First-principles data

crystal  space group  case  functional  result
ordered Co₂Hf₀.₅Zr₀.₅Si₂  P4/mmm  uniaxial strain ε = +1.2% along [110]  PET-OMat-S (machine-learned potential)  total energy per atom referenced to zero strain 1.652 meV atom⁻¹; uniaxial stress (+ tensile, − compressive) 3.240 GPa
ZnP₄  P4₁2₁2  -  LAK  CBM effective mass 0.60 m_0
ZnSnPAs  I2₁2₁2₁  ε_biax = -3% in the (001) plane  HSE06@PBE  calculated energy band gap 0.8 eV
TaNb₂C₃  P-3m1  -  DFT (PBE)  D(E) averaged from about 0.2 eV below to about 0.2 eV above EF 0.342 states/eV per atom
RuNiAl₄  I4/mmm  -  DFT (PBEsol)  volume 16 Å^3/atom
Pt7Ni  P2/m  +1% biaxial strain in the (001) plane  DFT (PBEsol)  net spin moment 0.2 μB per atom
BaAl₂ZrO₆  R32  -  vdW-DF  mh* (harmonic average over directions) 1.066 m_0
GaBNP  P3m1  -  DFT (PBE)  Debye temperature derived from elastic moduli 743.6 K